Mo at the symmetric [1-100] tilt grain boundary with (11-24) boundary plane in hcp Ru (ground-state solute position, one solute per 0.65 nm² of boundary) was studied in DFT-r2SCAN, where its shortest Mo-Ru distance from the solute equals 2.61 Å, its Bader charge of the Mo solute equals 0.85 e, its Hirshfeld magnetic moment of the Mo solute equals 0.00 μB and its Voronoi volume of the Mo solute equals 15.0 Å³.